Q: What does DFT-r2SCAN give for Ca3Ti2O7 (Imm2)?
A: The C44 is 86.4 GPa, the C55 is 68.8 GPa and the C66 is 89.4 GPa.

Q: What does r2SCAN+rVV10 and r2SCAN give for ordered Hg0.5Cd0.5S (I-42d)?
A: The C11 is 72.5 GPa, the C12 is 57.6 GPa, the C13 is 57.8 GPa, the C33 is 73.3 GPa, the C44 is 22.5 GPa and the C66 is 22.1 GPa.

Task: estimate the r2SCAN+U and HSE06 result for MnGeTeO6 (P312).
Answer: C11 318 GPa, C12 144 GPa, C13 69.3 GPa, C33 161 GPa, C44 46.2 GPa and C15 -1.7 GPa

Task: estimate the r2SCAN+rVV10 and r2SCAN result for BaCuAs (P-6m2).
Answer: C11 125 GPa, C12 37.6 GPa, C13 27.1 GPa, C33 108 GPa and C44 32.9 GPa

Task: estimate the DFT-r2SCAN result for TeSe3O9 (Cc).
Answer: C11 45.1 GPa, C12 6.0 GPa, C13 21.5 GPa, C22 34.0 GPa, C23 11.8 GPa and C33 55.6 GPa

Q: What does DFT-r2SCAN give for HoAgSe2 (P212121)?
A: The C11 is 82.0 GPa, the C12 is 39.1 GPa, the C13 is 45.2 GPa, the C22 is 83.7 GPa, the C23 is 48.7 GPa and the C33 is 101 GPa.

Task: estimate the DFT-r2SCAN result for Pb3TiO5 (P21).
Answer: C44 21.6 GPa, C55 26.2 GPa, C66 29.7 GPa, C15 6.4 GPa, C25 1.2 GPa and C35 3.1 GPa

Task: estimate the r2SCAN+rVV10 and r2SCAN result for InPSe2S2 (C2).
Answer: C44 20.3 GPa, C55 16.1 GPa, C66 23.1 GPa, C15 -3.5 GPa, C25 -1.2 GPa and C35 -2.0 GPa

Task: estimate the r2SCAN+rVV10 and r2SCAN result for KSnAs (P63mc).
Answer: C11 64.0 GPa, C12 20.4 GPa, C13 17.2 GPa, C33 44.5 GPa and C44 19.1 GPa

Q: What does DFT-r2SCAN give for ordered LiTa0.5Nb0.5O3 (R3)?
A: The C15 is 0.7 GPa.

Task: estimate the r2SCAN+U and HSE06 result for MnV5O12 (C2).
Answer: C11 112 GPa, C12 50.7 GPa, C13 43.2 GPa, C22 92.6 GPa, C23 38.1 GPa and C33 114 GPa

Task: estimate the DFT-r2SCAN result for quartz-type BAsO4 (P3121).
Answer: C11 144 GPa, C12 44.2 GPa, C13 50.6 GPa, C33 225 GPa, C44 83.0 GPa and C14 -1.8 GPa

Q: What does PBEsol+U give for GeTa3(PO4)6 (R3)?
A: The C15 is 5.1 GPa.

Q: What does r2SCAN+rVV10 and r2SCAN give for K3SbTe3 (P213)?
A: The C11 is 24.9 GPa, the C12 is 7.4 GPa and the C44 is 6.9 GPa.

Task: estimate the DFT-r2SCAN result for BaNb2N4 (Cc).
Answer: C44 30.4 GPa, C55 31.0 GPa, C66 22.3 GPa, C15 3.2 GPa, C25 -3.6 GPa and C35 -0.2 GPa

Task: estimate the r2SCAN+rVV10 and r2SCAN result for Rb3SmP2S8 (P21).
Answer: C46 1.8 GPa

Q: What does r2SCAN+rVV10 and r2SCAN give for ordered Hf0.5Zr0.5S3 (Pm)?
A: The C46 is 0.8 GPa.

Q: What does DFT-r2SCAN give for KVO2(SO4) (P212121)?
A: The C44 is 19.9 GPa, the C55 is 18.7 GPa and the C66 is 14.4 GPa.

Task: estimate the DFT-r2SCAN result for wittichenite (BiCu3S3).
Answer: C11 60.2 GPa, C12 34.9 GPa, C13 39.6 GPa, C22 39.0 GPa, C23 43.4 GPa and C33 95.9 GPa

Q: What does r2SCAN+rVV10 and r2SCAN give for ordered CdTe0.25Se0.5S0.25 (I-42m)?
A: The C11 is 64.0 GPa, the C12 is 47.5 GPa, the C13 is 47.8 GPa, the C33 is 63.5 GPa, the C44 is 22.0 GPa and the C66 is 21.2 GPa.

Task: estimate the DFT-r2SCAN result for CaTi(SO4)3 (R3c).
Answer: C11 89.3 GPa, C12 32.8 GPa, C13 65.3 GPa, C33 88.5 GPa, C44 52.5 GPa and C14 -20.5 GPa

Task: estimate the r2SCAN+rVV10 and r2SCAN result for Ag2CdSiTe3S (Cm).
Answer: C46 -0.6 GPa

Task: estimate the DFT-r2SCAN result for beta-NaCaAlF6.
Answer: C11 97.0 GPa, C12 44.5 GPa, C13 54.7 GPa, C33 88.6 GPa, C44 33.4 GPa and C14 4.7 GPa

Q: What does DFT-r2SCAN give for CaTi2SnO6 (Amm2)?
A: The C44 is 42.6 GPa, the C55 is 54.7 GPa and the C66 is 100 GPa.

Task: estimate the DFT-r2SCAN result for IrAsS (Pca21).
Answer: C11 400 GPa, C12 72.9 GPa, C13 74.3 GPa, C22 403 GPa, C23 73.1 GPa and C33 401 GPa

Task: estimate the DFT-r2SCAN result for SrAu2F8 (I422).
Answer: C11 40.2 GPa, C12 26.0 GPa, C13 26.2 GPa, C33 55.3 GPa, C44 15.7 GPa and C66 16.7 GPa

Q: What does DFT-r2SCAN give for Al2SnO4 (Ama2)?
A: The C44 is 13.7 GPa, the C55 is 51.0 GPa and the C66 is 36.1 GPa.

Q: What does DFT-r2SCAN give for Hf3O3N2 (Cm)?
A: The C11 is 338 GPa, the C12 is 156 GPa, the C13 is 98.7 GPa, the C22 is 329 GPa, the C23 is 132 GPa and the C33 is 320 GPa.

Q: What does DFT-r2SCAN give for Na5Sm4Si4O16F (I-4)?
A: The C16 is -2.4 GPa.

Task: estimate the r2SCAN+rVV10 and r2SCAN result for Ag2CdSiTe3Se (Cm).
Answer: C46 -0.1 GPa

Task: estimate the r2SCAN+U and HSE06 result for NiCr3(PO4)4 (Pm).
Answer: C11 163 GPa, C12 31.6 GPa, C13 55.4 GPa, C22 195 GPa, C23 23.1 GPa and C33 176 GPa

Q: What does r2SCAN+U and HSE06 give for SrLaFeSnO6 (Pc)?
A: The C44 is 95.9 GPa, the C55 is 88.4 GPa, the C66 is 71.9 GPa, the C15 is 1.5 GPa, the C25 is 2.6 GPa and the C35 is -4.4 GPa.